DFT results

SrCa₂Ge₄ [#71]; r²SCAN; Bader volume averaged over Sr sites 20.0 Å3; Bader volume averaged over Ca sites 15.2 Å3; Bader volume averaged over Ge sites 31.1 Å3
Fe₄Ni₁₅Si [#123]; r²SCAN; Bader volume averaged over Fe sites 10.1 Å3; Bader volume averaged over Ni sites 10.9 Å3; Bader volume averaged over Si sites 11.0 Å3
Zr5PtGa2 [I4/mcm]; r²SCAN; Bader volume averaged over Zr sites 17.0 Å3; Bader volume averaged over Pt sites 31.0 Å3; Bader volume averaged over Ga sites 22.2 Å3
Ba4AsOTe [Cmcm]; r2SCAN+rVV10; Bader volume averaged over Ba sites 29.9 Å3; Bader volume averaged over As sites 49.2 Å3; Bader volume averaged over O sites 16.3 Å3; Bader volume averaged over Te sites 52.5 Å3